* polar orthorhombic (Pca21) Hf0.5Zr0.5O2 with Ti on 6.25% of the cation sites, stress-free, one quasi-random Hf15Zr15Ti2O64 cell, uniform polarization reversal with the polar and spacer layers swapping roles: LDA (remark: the same calculation in r2SCAN+rVV10 missed its lab check; another path to the same state is lower; real films switch at far lower fields) forward-switching intrinsic E_c, from the steepest gradient of the energy–polarization path 17.9 MV/cm, homogeneous-switching coercive field from the path's steepest slope, backward 18.5 MV/cm
* adsorption system of MoF₆ on hydroxylated HfO₂(-111) (monoclinic phase), 2.3 terminal and 2.3 bridging OH nm^-2, molecular adsorption, coverage 0.76 nm⁻²: r2SCAN+rVV10 (remark: not checked against measurements; partly dissociated, with a bond stretched by over 18%) ΔE_ads (negative means binding) -2.80 eV
* lanthanum silver silicide (LaAg₂Si₂) (space group I4/mmm), r2SCAN-optimized geometry: HSE06 + Boltzmann transport with a constant relaxation time (remark: the same calculation in r2SCAN missed its lab check on Hall coefficients for a constant mean free path) ordinary R_H (B ∥ a, B → 0, 295 K) 2.06 ×10⁻¹⁰ m³/C, normal Hall coefficient at 295 K in a weak magnetic field parallel to c (negative for n-type conduction) 0.053 ×10⁻¹⁰ m³/C, ordinary ⟨R_H⟩ (295 K, B → 0, orientation average) 1.39 ×10⁻¹⁰ m³/C
* the aqueous cleavage of the Si-O bond of SiF3-OPO(OH)2 (a cluster model of phosphosilicate glass) by F⁻, 3 further explicit waters, etchant at 1 mol/L, associative path: LC-ωPBE-D3(BJ)/SMD//B3LYP-D4 (remark: this method missed its lab check) Gibbs energy of the fourth transition state relative to the separated reactants (Si-O breaks and 2 H transfers, 25 °C) -52.0 kJ/mol, Gibbs free energy change from the separated reactants to the product complex at 25 °C -79.5 kJ mol⁻¹
* MFM capacitor at 0 V (ferroelectric: Pca21 Hf₀.₅Zr₀.₅O₂ (111), both electrodes: N-terminated VN (111)), 6 cation planes thick, ordered alloy, rock-salt VN strained to fit the film, abrupt single-domain model, polarization counted from cubic fluorite, at the interface that the polarization points away from: r2SCAN+rVV10 (remark: not checked against measurements; the electrode is strained by up to 6.9%; an electrode reconstructed) distance along the interface normal from the film's last cations to the 1st electrode layer 3.39 Å, interface-plane rumpling on the electrode side 0.18 Å, total Bader charge in the interface-side half of the electrode slab 0.82 e/nm², average net Bader charge of the outermost O in the film -1.28 e, maximum height of the film's O atoms above its outermost cation plane 1.12 Å
* gas-phase dissociative electron attachment e⁻ + SiCl3(OSiMe3) → SiCl2(OSiMe3) + Cl⁻: B2GP-PLYP-D3(BJ)//ωB97X-D3(BJ) (remark: not checked against measurements) thermochemical threshold E_th(0 K) 1.25 eV
* Si(100)-(2×1) with the dangling bond of every dimer atom saturated by one Cl, surface Si atom (bonded to Cl and 2 Si, and to O of the adsorbate; 1.9 Å below the adsorbate-free surface's top heavy atom) beside reacted butanal (inserted into a surface Si-Si bond), 0.85 nm⁻² coverage: r2SCAN ΔSCF on r2SCAN+rVV10 geometries (remark: other products may be lower) E_B(Si 2p3/2) (adsorbate-free surface E_vac = 0, calibrated to one experimental line) 106.39 eV, E_B(Si 2p3/2) − E_B(substrate Si 2p3/2) 1.47 eV, initial-state part of BE(Si 2p3/2) − BE(substrate Si 2p3/2) 0.90 eV, Si 2p3/2 core-level shift from the substrate line (final-state part only) 0.57 eV
* IrCl3 adsorbed on Ir(111): r2SCAN+rVV10//rev-vdW-DF2 (remark: the same calculation in rev-vdW-DF2 missed its lab check) binding energy to the surface (negative if bound) -4.99 eV, formation energy relative to Ir(s), HCl(g) and H₂(g) -1.68 eV
* single Al atom on free-standing graphene with a six-atom vacancy (one ring removed) whose 6 edge atoms are each terminated by one F, at the transition state for crossing the sheet: r2SCAN+rVV10 atom–sheet distance, measured from the sheet's mid-plane 1.49 Å, Bader charge on the Al atom 1.55 e, Hirshfeld atomic spin moment, Al 0.58 μ_B, N↑ − N↓ 1 μ_B, nearest-neighbor Al–F distance 1.90 Å, nearest-neighbor Al–C distance 2.00 Å
* Al(C₂H₅)₃* → Al(C₂H₅)₂* + C₂H₅* on the Al/Sc-terminated Al₃Sc(111) surface with 16.4 preadsorbed Al atoms/nm², slab cell with a surface area of 1.16 nm²: harmonic transition-state theory on rev-vdW-DF2 (remark: this method missed its lab check on clean surfaces' barriers; the surface itself rearranges; an adsorbed state may be short-lived; may be too fast, as any rise to the separated fragments isn't counted) log10 of the rate constant of the forward reaction in s⁻¹ at 200 °C 10.0, log10 of the rate constant of the forward reaction in s⁻¹ at 300 °C 10.5, log10 of the rate constant of the forward reaction in s⁻¹ at 400 °C 10.9
* an antiparallel bilayer of HfS2 in AbC CbA stacking, at -4% biaxial strain, sites lettered from the bottom, anions in capitals: LDA (remark: not checked against measurements) relative energy ΔE (reference: AbC AcB stacking) 50.95 meV per unit cell, interlayer separation measured between the facing planes of atoms 3.316 Å
* gaseous MoFCl4, name: tetrachlorofluoromolybdenum: binary-encounter-Bethe (BEB) theory on Hartree-Fock orbitals with an ωB97M-V threshold (remark: not checked against measurements; its ionization threshold is unsure; Hartree-Fock's electronic state may differ from DFT's) Maxwellian-averaged ionization rate coefficient at an electron temperature of 2 eV 2.5e-16 m³/s, Maxwellian-averaged ionization rate coefficient at an electron temperature of 3 eV 2.4e-15 m³/s, Maxwellian-averaged ionization rate coefficient at an electron temperature of 5 eV 1.8e-14 m³/s, Maxwellian-averaged ionization rate coefficient at an electron temperature of 10 eV 1e-13 m³/s
* P42/nmc tetragonal ZrO₂ containing 6.25% barium and 6.25% tungsten on the metal sites, stress-free, Zr₂₈Ba₂W₂O₆₄ SQS supercell, one configuration: LDA (remark: the same calculation in r2SCAN+rVV10 missed its lab check; the tetragonal cell is distorted, and is tetragonal only on average) mean static dielectric constant at fixed strain 41.5, ε_min^S (static, smallest principal value) 25.8, middle principal static relative permittivity at fixed strain 41.9, largest eigenvalue of the static dielectric tensor at fixed strain 56.8
* SiBrI₃(a) → SiI₃(a) + Br(a) on the Si-terminated (112) face of the tetragonal polymorph of WSi₂: r2SCAN+rVV10//rev-vdW-DF2 (remark: the same calculation in rev-vdW-DF2 missed its lab check; the barrier may be far too high, as the path may not begin at the reactant's lowest pose; the saddle is mainly another motion than the bond's breaking; further bonds break past the saddle) apparent activation barrier, referenced to the gas-phase reactant -1.07 eV
* wurtzite AlN with Sb on 33.3% of the cation sites, stress-free, one quasi-random Al32Sb16N48 cell: r2SCAN+rVV10 (remark: this method missed its lab check; the gap is narrow, which makes responses unsure) high-frequency dielectric constant perpendicular to the c axis 9.31, extraordinary component of the high-frequency dielectric tensor, E ∥ c 8.33
* a 4-atom Cu cluster on α-cristobalite SiO2(101) with 4.9 Si-CH3 per nm², lowest form found, unreacted with the surface: HSE06+D3(BJ)//r2SCAN+rVV10 (remark: the same calculation in r2SCAN+rVV10 missed its lab check) E_b = [n E_adatom/slab − E_cluster/slab − (n − 1) E_slab]/n 1.41 eV, average binding energy per atom of the supported cluster, free-atom reference (positive = bound) 1.65 eV, E_frag (2 + 2 atoms, fragments adsorbed) 1.15 eV